We ran harmonic transition-state theory on rev-vdW-DF2 on the reaction Mo(Cp)* + O* → Mo* + cyclo[CH(O)CHCHCHCH]* on Mo(111) (remark: this method missed its lab check on barriers; a lower path, on which other bonds change too, may exist; only an estimate, as no saddle converged) and found that its log10 of the forward rate coefficient in s⁻¹ per surface site at 200 °C, for unit coverages of the reactants is -22.6, its log10 of the forward rate coefficient in s⁻¹ per surface site at 300 °C, for unit coverages of the reactants is -16.4, its log10 of the forward rate coefficient in s⁻¹ per surface site at 400 °C, for unit coverages of the reactants is -12.1 and its log10 of the backward rate constant in site⁻¹ s⁻¹ at 300 °C and unit coverages is 1.2.

When the reaction CH3C(CH2)OH* → CH3C(CH)OH* + H* on Rh(211) is calculated with harmonic transition-state theory on RPBE//rev-vdW-DF2, the 200 °C forward rate constant, log10(k/s⁻¹) is 10.8, the 300 °C forward rate constant, log10(k/s⁻¹) is 11.2, the 400 °C forward rate constant, log10(k/s⁻¹) is 11.6, the log10 of the backward rate constant in site⁻¹ s⁻¹ at 300 °C and unit coverages is 8.2 and the log10 of the reactive sticking probability at 300 °C is -0.7.

We ran harmonic transition-state theory on RPBE//rev-vdW-DF2 on the reaction Ru(cymene)(tmm)* → Ru(CH2C(CH)CH2)(cymene)* + H* on Ru(0001) precovered with 10.1 H per nm² (1.59 nm² cell, cymene: p-cymene, tmm: trimethylenemethane) (remark: the search may have missed a lower arrangement of the layer; may be too fast, as any rise to the separated fragments isn't counted; the reactant is unbound in this method, so this means little) and found that its 200 °C forward rate constant, log10(k/s⁻¹) is 13.0, its 300 °C forward rate constant, log10(k/s⁻¹) is 13.1 and its 400 °C forward rate constant, log10(k/s⁻¹) is 13.1.

We ran harmonic transition-state theory on optB88-vdW//rev-vdW-DF2 on the reaction CH3N(CH3)CHC* → N(CH3)2* + CHC* on Al/Ni-terminated NiAl(110) (remark: the same calculation in rev-vdW-DF2 missed its lab check on barriers) and found that its 200 °C forward rate constant, log10(k/s⁻¹) is 3.3, its 300 °C forward rate constant, log10(k/s⁻¹) is 5.2, its 400 °C forward rate constant, log10(k/s⁻¹) is 6.6 and its log10 of the backward rate constant in site⁻¹ s⁻¹ at 300 °C and unit coverages is 7.5.

We ran harmonic transition-state theory on RPBE//rev-vdW-DF2 on loss of a C atom from CNH* to the Al/Sc-terminated Al₃Sc(111) surface, leaving NH* + C* and found that its 200 °C forward rate constant, log10(k/s⁻¹) is 9.4, its 300 °C forward rate constant, log10(k/s⁻¹) is 10.0 and its 400 °C forward rate constant, log10(k/s⁻¹) is 10.5.

When the elementary step *SiH₂OC(CH₃)(CHC(CH₃)(O)) → *acac + *SiH₂ over PtSi(011) (Si-terminated, cell with b < a < c) (acac: acetylacetonate) is calculated with harmonic transition-state theory on r²SCAN+rVV10//rev-vdW-DF2 (remark: the same calculation in rev-vdW-DF2 missed its lab check on barriers; a much lower path may exist), the 200 °C forward rate constant, log10(k/s⁻¹) is 1.0, the 300 °C forward rate constant, log10(k/s⁻¹) is 3.4, the 400 °C forward rate constant, log10(k/s⁻¹) is 5.1 and the log10 of the backward rate constant in site⁻¹ s⁻¹ at 300 °C and unit coverages is 4.7.

When the reaction CHC* → CH* + C* on Si-terminated tetragonal WSi2(112) is calculated with harmonic transition-state theory on optB88-vdW//rev-vdW-DF2 (remark: the same calculation in rev-vdW-DF2 missed its lab check on barriers; a much lower path may exist), the 200 °C forward rate constant, log10(k/s⁻¹) is -7.2, the 300 °C forward rate constant, log10(k/s⁻¹) is -3.6 and the 400 °C forward rate constant, log10(k/s⁻¹) is -1.0.

When the reaction Ni(Me-amd)2* → Ni(CH3NC(CH3)NCH2)(Me-amd)* + H* on Ni-terminated δ-Ni2Si(100) (axes b < a < c) (Me-amd: N,N'-dimethylacetamidinate) is calculated with harmonic transition-state theory on rev-vdW-DF2 (remark: this method missed its lab check on barriers), the 200 °C forward rate constant, log10(k/s⁻¹) is 5.9, the 300 °C forward rate constant, log10(k/s⁻¹) is 7.1, the 400 °C forward rate constant, log10(k/s⁻¹) is 8.0, the log10 of the backward rate constant in site⁻¹ s⁻¹ at 300 °C and unit coverages is 7.3 and the log10 of the reactive sticking probability at 300 °C is 0.0.

We ran harmonic transition-state theory on r²SCAN+rVV10//rev-vdW-DF2 on the reaction Ti(CH3NCH2)* → Ti* + CH3NCH2* on Al-terminated γ-TiAl(110) (remark: the same calculation in rev-vdW-DF2 missed its lab check on barriers; the surface itself rearranges; the energy of spin polarization is rev-vdW-DF2's; a much lower path may exist; the slab's lower magnetic state isn't used) and found that its 200 °C forward rate constant, log10(k/s⁻¹) is -7.7, its 300 °C forward rate constant, log10(k/s⁻¹) is -4.1 and its 400 °C forward rate constant, log10(k/s⁻¹) is -1.6.

When the reaction cyclo[CH(O)CH2CH2CHCHCH2CH2CH]* → cyclo[CCH2CH2CHCH(O)CH2CH2CH]* + H* on Ir(211) is calculated with harmonic transition-state theory on rev-vdW-DF2 (remark: this method missed its lab check on barriers), the 200 °C forward rate constant, log10(k/s⁻¹) is 12.9, the 300 °C forward rate constant, log10(k/s⁻¹) is 13.0, the 400 °C forward rate constant, log10(k/s⁻¹) is 13.0 and the log10 of the backward rate constant in site⁻¹ s⁻¹ at 300 °C and unit coverages is 6.2.

When SiH₂Br* dissociation to SiHBr* and H* on Mo/Si-terminated t-MoSi₂(110) is calculated with harmonic transition-state theory on RPBE//rev-vdW-DF2 (remark: a lower path, on which other bonds change too, may exist; further bonds break past the saddle), the 200 °C forward rate constant, log10(k/s⁻¹) is 6.5, the 300 °C forward rate constant, log10(k/s⁻¹) is 7.5, the 400 °C forward rate constant, log10(k/s⁻¹) is 8.2 and the log10 of the backward rate constant in site⁻¹ s⁻¹ at 300 °C and unit coverages is 6.3.

When the reaction Ta(CH3C(CH2)(CH3)N)(N(CH3)2)3* → Ta(N(CH3)2)3* + CH3C(CH2)(CH3)N* on Al-terminated Al3Ta(110) is calculated with harmonic transition-state theory on RPBE//rev-vdW-DF2, the 200 °C forward rate constant, log10(k/s⁻¹) is -8.9, the 300 °C forward rate constant, log10(k/s⁻¹) is -5.0, the 400 °C forward rate constant, log10(k/s⁻¹) is -2.3 and the log10 of the backward rate constant in site⁻¹ s⁻¹ at 300 °C and unit coverages is -2.6.

We ran harmonic transition-state theory on r²SCAN+rVV10//rev-vdW-DF2 on the TiI₄ + AlI₂ → AlI₃ + TiI₃ reaction with all species adsorbed on Al-terminated Al₃Ti(110) (remark: the same calculation in rev-vdW-DF2 missed its lab check on barriers; may include the slab's own magnetism; close to its periodic image, so may depend on the cell's size; further bonds break past the saddle) and found that its log10 of the forward rate coefficient in s⁻¹ per surface site at 200 °C, for unit coverages of the reactants is 9.5, its log10 of the forward rate coefficient in s⁻¹ per surface site at 300 °C, for unit coverages of the reactants is 10.0, its log10 of the forward rate coefficient in s⁻¹ per surface site at 400 °C, for unit coverages of the reactants is 10.4 and its log10 of the backward rate constant in site⁻¹ s⁻¹ at 300 °C and unit coverages is 9.5.

We ran harmonic transition-state theory on r²SCAN+rVV10//rev-vdW-DF2 on the splitting of surface-bound MoNI into surface-bound MoN and one iodine adatom on the (001) face of beta-Mo₂N terminated by molybdenum and nitrogen (remark: the same calculation in rev-vdW-DF2 missed its lab check on barriers) and found that its 200 °C forward rate constant, log10(k/s⁻¹) is 9.5, its 300 °C forward rate constant, log10(k/s⁻¹) is 10.0, its 400 °C forward rate constant, log10(k/s⁻¹) is 10.4 and its log10 of the backward rate constant in site⁻¹ s⁻¹ at 300 °C and unit coverages is 11.7.

We ran harmonic transition-state theory on rev-vdW-DF2 on the elementary step HCN* + * → CH* + N* on C54-TiSi₂(111) with Si termination (remark: this method missed its lab check on barriers) and found that its 200 °C forward rate constant, log10(k/s⁻¹) is 2.8, its 300 °C forward rate constant, log10(k/s⁻¹) is 4.7, its 400 °C forward rate constant, log10(k/s⁻¹) is 6.0, its log10 of the backward rate constant in site⁻¹ s⁻¹ at 300 °C and unit coverages is -3.2 and its log10 of the reactive sticking probability at 300 °C is 0.0.

When *CH₃C(O)CHO + *O → *CH₃C(O)CO + *OH on Cu(111) is calculated with harmonic transition-state theory on optB88-vdW//rev-vdW-DF2 (remark: the same calculation in rev-vdW-DF2 missed its lab check on barriers), the log10 of the forward rate coefficient in s⁻¹ per surface site at 200 °C, for unit coverages of the reactants is 2.9, the log10 of the forward rate coefficient in s⁻¹ per surface site at 300 °C, for unit coverages of the reactants is 4.9, the log10 of the forward rate coefficient in s⁻¹ per surface site at 400 °C, for unit coverages of the reactants is 6.3 and the log10 of the backward rate constant in site⁻¹ s⁻¹ at 300 °C and unit coverages is 3.5.

When the elementary step CH₂CO* + * → CHCO* + H* on Ni(111) is calculated with harmonic transition-state theory on r²SCAN+rVV10//rev-vdW-DF2 (remark: the same calculation in rev-vdW-DF2 missed its lab check on barriers), the 200 °C forward rate constant, log10(k/s⁻¹) is 9.4, the 300 °C forward rate constant, log10(k/s⁻¹) is 10.1, the 400 °C forward rate constant, log10(k/s⁻¹) is 10.6, the log10 of the backward rate constant in site⁻¹ s⁻¹ at 300 °C and unit coverages is 5.7 and the log10 of the reactive sticking probability at 300 °C is 0.0.

When *SiF₃N(CH₃)₂ → *N(CH₃)₂ + *SiF₃ on the Si-terminated (101̄2) facet of TaSi₂ is calculated with harmonic transition-state theory on optB88-vdW//rev-vdW-DF2 (remark: the same calculation in rev-vdW-DF2 missed its lab check on barriers), the 200 °C forward rate constant, log10(k/s⁻¹) is 7.1, the 300 °C forward rate constant, log10(k/s⁻¹) is 7.9, the 400 °C forward rate constant, log10(k/s⁻¹) is 8.5, the log10 of the backward rate constant in site⁻¹ s⁻¹ at 300 °C and unit coverages is 3.1 and the log10 of the reactive sticking probability at 300 °C is -4.1.

When N atom transfer from adsorbed HCN to the Al-terminated θ-CuAl₂(001) surface, leaving CH* is calculated with harmonic transition-state theory on optB88-vdW//rev-vdW-DF2 (remark: the same calculation in rev-vdW-DF2 missed its lab check on barriers; the surface itself rearranges), the 200 °C forward rate constant, log10(k/s⁻¹) is 3.5, the 300 °C forward rate constant, log10(k/s⁻¹) is 5.2 and the 400 °C forward rate constant, log10(k/s⁻¹) is 6.4.

When the conversion of cyclo[CCHCH₂CH₂CHCHCHCH]* to cyclo[CCHCH₂CHCHCHCHCH]* + H* over IrSi(011) (Si-terminated, axes chosen so that b < a < c) is calculated with harmonic transition-state theory on optB88-vdW//rev-vdW-DF2 (remark: the same calculation in rev-vdW-DF2 missed its lab check on barriers), the 200 °C forward rate constant, log10(k/s⁻¹) is 3.5, the 300 °C forward rate constant, log10(k/s⁻¹) is 5.3, the 400 °C forward rate constant, log10(k/s⁻¹) is 6.6 and the log10 of the backward rate constant in site⁻¹ s⁻¹ at 300 °C and unit coverages is 6.3.

When the reaction C2* → 2 C* on Ni/Si-terminated NiSi(010) (axes b < a < c) is calculated with harmonic transition-state theory on RPBE//rev-vdW-DF2 (remark: the surface itself rearranges), the 200 °C forward rate constant, log10(k/s⁻¹) is -2.1, the 300 °C forward rate constant, log10(k/s⁻¹) is 0.5, the 400 °C forward rate constant, log10(k/s⁻¹) is 2.4 and the log10 of the backward rate constant in site⁻¹ s⁻¹ at 300 °C and unit coverages is 1.1.

When the elementary step CH₂CCHC* + * → CHCCHC* + H* on Co(0001) is calculated with harmonic transition-state theory on r²SCAN+rVV10//rev-vdW-DF2 (remark: the same calculation in rev-vdW-DF2 missed its lab check on barriers), the 200 °C forward rate constant, log10(k/s⁻¹) is 11.1, the 300 °C forward rate constant, log10(k/s⁻¹) is 11.4, the 400 °C forward rate constant, log10(k/s⁻¹) is 11.7 and the log10 of the backward rate constant in site⁻¹ s⁻¹ at 300 °C and unit coverages is 5.1.

We ran harmonic transition-state theory on r²SCAN+rVV10//rev-vdW-DF2 on loss of one H atom from adsorbed SiH₂F to the surface, forming SiHF* and H*, on Si-terminated Mo₅Si₃(110) (remark: the same calculation in rev-vdW-DF2 missed its lab check on barriers; the barrier may be too low, as DFT didn't follow the whole path) and found that its 200 °C forward rate constant, log10(k/s⁻¹) is 6.6, its 300 °C forward rate constant, log10(k/s⁻¹) is 7.7, its 400 °C forward rate constant, log10(k/s⁻¹) is 8.5 and its log10 of the backward rate constant in site⁻¹ s⁻¹ at 300 °C and unit coverages is 7.1.

We ran harmonic transition-state theory on optB88-vdW//rev-vdW-DF2 on the reaction SiHI2* → SiHI* + I* on Si-terminated NbSi2(10-12) (remark: the same calculation in rev-vdW-DF2 missed its lab check on barriers; no saddle, as the path falls straight to the products) and found that its 200 °C forward rate constant, log10(k/s⁻¹) is 11.2, its 300 °C forward rate constant, log10(k/s⁻¹) is 11.4, its 400 °C forward rate constant, log10(k/s⁻¹) is 11.5 and its log10 of the backward rate constant in site⁻¹ s⁻¹ at 300 °C and unit coverages is 5.5.

We ran harmonic transition-state theory on rev-vdW-DF2 on *WCl₆ + *Si → *WCl₅ + *SiCl on W(110) (remark: this method missed its lab check on barriers; the path may rise further; only an estimate, as no saddle converged) and found that its log10 of the forward rate coefficient in s⁻¹ per surface site at 200 °C, for unit coverages of the reactants is 10.0, its log10 of the forward rate coefficient in s⁻¹ per surface site at 300 °C, for unit coverages of the reactants is 10.4, its log10 of the forward rate coefficient in s⁻¹ per surface site at 400 °C, for unit coverages of the reactants is 10.7 and its log10 of the backward rate constant in site⁻¹ s⁻¹ at 300 °C and unit coverages is -17.9.

When the elementary step C₂H₂_ad → 2 CH_ad on Si-terminated NiSi₂(111) is calculated with harmonic transition-state theory on RPBE//rev-vdW-DF2 (remark: a much lower path may exist), the 200 °C forward rate constant, log10(k/s⁻¹) is -7.4, the 300 °C forward rate constant, log10(k/s⁻¹) is -3.8, the 400 °C forward rate constant, log10(k/s⁻¹) is -1.2, the log10 of the backward rate constant in site⁻¹ s⁻¹ at 300 °C and unit coverages is 4.9 and the log10 of the reactive sticking probability at 300 °C is -10.5.